Calculated properties

[PBEsol+DMFT] TiAl3, (111) film, about 11 Å thick, with Ir for the outermost Al: largest lasting moment of a d shell in the paramagnet = 0.290 μB, largest instantaneous moment of a d shell = 1.666 μB, mass enhancement of the quasiparticles = 1.131
[PBEsol+DMFT] La2FeGe4 [Amm2], neutral Ge vacancy (site 1 of 4), 35-atom cell: largest lasting moment of a d shell in the paramagnet = 1.225 μB, largest instantaneous moment of a d shell = 2.034 μB
[PBEsol+DMFT] Ni3Se4O10Cl2 [C2/m], neutral Se_Cl center, 38 atoms per supercell (remark: not the ground state): largest lasting moment of a d shell in the paramagnet = 1.877 μB, largest instantaneous moment of a d shell = 1.912 μB
[PBEsol+DMFT] delafossite AgInO2 [R-3m], Fe substituting for In, 25% Fe: largest lasting moment of a d shell in the paramagnet = 4.745 μB, largest instantaneous moment of a d shell = 4.770 μB
[PBEsol+DMFT] Hf2VC3 [P-3m1], N_C center (next to 3 Hf and 3 V), on 1 of 12 sublattice sites: largest lasting moment of a d shell in the paramagnet = 0.264 μB, largest instantaneous moment of a d shell = 1.763 μB
[PBEsol+DMFT] VSn2Se6 [C2/m], two-dimensional structure, 1 ML: largest lasting moment of a d shell in the paramagnet = 1.274 μB, largest instantaneous moment of a d shell = 2.034 μB, mass enhancement of the quasiparticles = 2.114
[PBEsol+DMFT] NbVI6 [P-31m], neutral I_i center, 24 atoms per supercell: largest lasting moment of a d shell in the paramagnet = 2.874 μB, largest instantaneous moment of a d shell = 3.086 μB
[PBEsol+DMFT] Cs2MoOCl5 [I4mm]: largest lasting moment of a d shell in the paramagnet = 0.937 μB, largest instantaneous moment of a d shell = 1.735 μB
[PBEsol+DMFT] NiTi2O5 [Cmcm]: largest lasting moment of a d shell in the paramagnet = 1.853 μB, largest instantaneous moment of a d shell = 1.897 μB
[PBEsol+DMFT] Pt7Ni4 [P-1], (100) surface, 4.5 Å film: largest lasting moment of a d shell in the paramagnet = 0.678 μB, largest instantaneous moment of a d shell = 1.071 μB, mass enhancement of the quasiparticles = 1.886
[PBEsol+DMFT] VMnAl2, (110) thin film, slab thickness of about 12 Å: largest lasting moment of a d shell in the paramagnet = 1.564 μB, largest instantaneous moment of a d shell = 2.454 μB, mass enhancement of the quasiparticles = 2.148
[PBEsol+DMFT] Pd3AgZn [C2/m], neutral V_Ag center, 30 atoms per supercell: largest lasting moment of a d shell in the paramagnet = 0.014 μB, largest instantaneous moment of a d shell = 0.529 μB